Calculated properties

* α-cristobalite SiO$_{2}$(101) surface with 4.9 single silanol groups per nm², band of the Hf-O stretch of O bonded to C and Hf (2 modes per cell) at the reacting site after the step O-H* + Hf(OMe)4 → O-Hf(OMe)3* + MeOH, A$_{cell}$ = 1.6 nm²: rev-vdW-DF2 (remark: not checked against measurements; the product may have lower forms; less sure, as it couples to atoms that were held) infrared intensity (per cell, field normal to the surface) 30 km/mol
* Si(001)-(2×1):H surface (termination intact outside the sites involved), band of the twist of SiH2 bonded to Cl and Ge (one mode per cell) at the reacting site after the step SiH2Cl2(g) → SiH2Cl* + Cl* (at the two atoms of one dimer (bare Si and bare Ge)), A$_{cell}$ = 2.4 nm²: r²SCAN+rVV10 (remark: not checked against measurements; this method's intensities are noisy on Si and Ge, and weak ones by twofold or more; the product may have lower forms) infrared intensity (per cell, field normal to the surface) 0.0 km/mol